Computed values

| compound | symmetry | case | expt. | method | remark | calculated bandgap [eV] |
|---|---|---|---|---|---|---|
| Ni-Cu-Al compound Ni3CuAl2 | Cmmm, No. 65 | (100)-oriented surface, slab thickness = 5.2 Å | - | HSE | - | 0.0 |
| CaMnSb2 (calcium manganese antimonide) | P4/nmm, No. 129 | (100)-oriented surface, slab thickness = 4.3 Å | - | HSE | not the ground state | 0.0 |
| BaGa5 | - | (10-10) film, about 8 Å thick, with Al for the outermost Ga | - | HSE | - | 0.0 |
| Ti-Nb-Mo compound TiNb2Mo3 | Amm2, No. 38 | (010)-oriented surface, slab thickness = 9.1 Å | - | AM05 | - | 0.0 |
| ordered MgS0.8Se0.2 | I4/mmm, No. 139 | (100)-oriented surface, slab thickness = 7.4 Å | - | HSE | - | 2.1 |
| Ag-Cu-Au-Sn compound AgCuAu2Sn2 | Immm, No. 71 | (001)-oriented surface, slab thickness = 20.3 Å | - | LDA | - | 0.0 |
| CuIO6Sr | P312, No. 149 | (11-20)-oriented surface, slab thickness = 7.7 Å | - | r²SCAN+D4 | doubtful: the cell's symmetry or starting geometry may have kept it from a lower structure | 0.0 |
| Nb-Rh compound NbRh | Pmma, No. 51 | (110)-oriented surface, slab thickness = 3.7 Å | bulk NbRh (L1_0, P4/mmm): band gap 0 eV (a metal, no gap) | HSEsol | - | 0.0 |
| ordered HfS1.5Se0.5 | Pm, No. 6 | 2D form, 3-layer-thick film | - | HISS+SOC | - | 1.9 |
| Mg-Cu compound MgCu5 | R32, No. 155 | (10-10)-oriented surface, slab thickness = 5.2 Å | - | HSE | - | 0.0 |
| ordered InP0.4As0.4Sb0.2 | Cm, No. 8 | - | - | mBEEF | doubtful: the gap is so narrow that the bands may be crossed or inverted | 0.1 |
| tungsten(VI) sulfide | Pm-3m, No. 221 | - | - | HSE | - | 0.0 |
| Pt8Pd | - | (110) film, about 12 Å thick ({100} on the underlying cubic axes) | - | HSE12s | - | 0.0 |
| LaPdSi (lanthanum palladium silicide) | P63/mmc, No. 194 | (11-20)-oriented surface, slab thickness = 4.2 Å | - | r²SCAN | - | 0.0 |
| BaCu2O2 (barium copper oxide) | I41/amd, No. 141 | - | - | RS-DDH | - | 2.8 |
| K2TlPO4 | I-42m | - | - | HSE | - | 4.8 |
| InGaSe3 (indium gallium selenide) | Cc, No. 9 | - | - | HISS | - | 2.2 |
| Ba4BiOP | I4mm, No. 107 | (100)-oriented surface, slab thickness = 10.2 Å | - | HISS+SOC | - | 0.5 |
| Fr2WOCl5 | I4mm | (100) surface, 14.3 Å film | - | r²SCAN | - | 0.0 |
| ordered PbSn3Se2.5S1.5 | Cm, No. 8 | - | - | rev-vdW-DF2 | - | 0.6 |
| h-ditungsten trinitride | - | 2D form, 1L | - | r²SCAN+D3(BJ) | - | 0.0 |
| AsBi3Ga3In | Amm2, No. 38 | - | - | r²SCAN | - | 0.0 |
| Ba-Mg-Pt-Ag compound BaMg2PtAg | Fmm2, No. 42 | - | - | HSE | - | 0.0 |
| Mn-Au-Ag compound MnAuAg | I4mm, No. 107 | (110)-oriented surface, slab thickness = 11.8 Å | - | GGA-PBEsol | - | 0.0 |